SiF3N(CH3)2(ads) on Ti5Si3(0001) with Si/Ti termination | r2SCAN+rVV10//rev-vdW-DF2 (remark: the same calculation in rev-vdW-DF2 missed its lab check; run without spin, with rev-vdW-DF2's change with spin added; the program warned about an electronic state) | adsorption energy (negative if bound): -2.28 eV | formation energy (against CH4(g), NH3(g), SiH4(g), HF(g) and H2(g)): -4.94 eV
low-cristobalite SiO2(101) (single-silanol coverage: 4.9 nm⁻²), band of the symmetric Si-C stretch of CH3 bonded to Si (mixed with the symmetric Si-O stretch of O bonded to two Si; one mode per cell) at the reacting site before the step O-SiMe3* + Al2Me6 → O-Al2Me5* + SiMe4 (earlier: SiMe3(NMe2) binds at O-H and loses NMe2 as HNMe2), 1.6 nm² cell | rev-vdW-DF2 (remark: not checked against measurements; less sure, as it couples to atoms that were held) | infrared intensity (per cell, field normal to the surface): 5.8 km/mol
the aqueous cleavage of the Si-N bond of SiF2-NH in the ring SiF2NH(SiH2NH) (a cluster model of silicon nitride) by HF with H3O⁺, 3 further explicit waters, etchant at 1 mol/L, its parts already together, associative path | DLPNO-CCSD(T)/CBS//B3LYP-D4 plus ωB97M-V/SMD solvation (remark: this method missed its lab check) | Gibbs energy of the reactant complex relative to the separated reactants (25 °C): 25.6 kJ/mol | Gibbs energy of the first intermediate relative to the separated reactants (adduct, 25 °C): -85.5 kJ/mol | Gibbs energy of the second intermediate relative to the separated reactants (adduct, 25 °C): -83.5 kJ/mol | Gibbs energy of the product complex relative to the separated reactants (25 °C): -143.4 kJ/mol
AlN:Ca,Zr (8.33 and 8.33 cat%, respectively), layered hexagonal structure with the layers fixed flat, clamped to the wurtzite phase's (0001) plane at -1% biaxial strain, one quasi-random Al40Ca4Zr4N48 cell | r2SCAN+rVV10 (remark: not checked against measurements) | energy relative to the wurtzite film: 432.9 meV per formula unit
c-SrTiO3:Nb (Pm-3m) with Nb_Ti on 6.25% of Ti sites, 1.0×10²¹ cm⁻³, periodic array of neutral dopants, at the undoped r2SCAN lattice, no spin-orbit coupling | TASK on r2SCAN geometries (remark: not checked against measurements; forms that distort the whole host were lower) | number of free electrons per dopant: 1
reaction HfCp(NH)Cl* → Hf(NH)Cl* + (Cp)* on Hf/N-terminated HfN(100) | harmonic transition-state theory on optB88-vdW//rev-vdW-DF2 (remark: the same calculation in rev-vdW-DF2 missed its lab check on barriers; the barrier may be too low, as DFT didn't follow the whole path; a much lower path may exist; DFT didn't follow the whole path) | log10 of the forward rate constant in s⁻¹ (200 °C): -0.8 | log10 of the forward rate constant in s⁻¹ (300 °C): 1.7 | log10 of the forward rate constant in s⁻¹ (400 °C): 3.4 | log10 of the backward rate constant in s⁻¹ (300 °C, per site at unit coverages): 3.6
the aqueous cleavage of the Hf-O bond of Hf(OH)F2-OHf(OH)3 (a cluster model of HfO2) by H3PO4, 3 further explicit waters, etchant at 1 mol/L, a path on which the metal first binds the new group | ωB97M-V/SMD//B3LYP-D4 (remark: this method missed its lab check; no saddle was found, so a constrained structure stands in for it; includes the metal's uptake of water; the metal may hold too few waters; forms with a further bridge, which can be much lower, were left out) | electronic energy of the third transition state relative to the separated reactants (Hf-O breaks): -198.1 kJ/mol
amorphous indium zinc oxide with an atomic In:Zn ratio of 2:1, In atom (bonded to 5 O; 3.36 Å from the defect) at interstitial H (charge +1; as a hydroxyl; nearest metals In at 2.6 Å, In at 2.6 Å, In at 2.9 Å, In at 3.4 Å and In at 3.5 Å) | DFT-r2SCAN (remark: not checked against measurements; a learned potential made the glass; without the cell's charged background, about 0.2 eV higher per unit of positive charge; with the core hole its sign may differ) | initial-state In 1s binding-energy shift (relative to its element's mean in the defect-free film): 0.17 eV | initial-state In 1s binding-energy shift (relative to the same atom without the defect): 0.04 eV